{"compound": "LiNbO3-type ZnGeO3", "space_group": "R3c", "method": "r2SCAN+D3(BJ)", "structural energy difference relative to the R-3 form [meV/atom]": 60.47}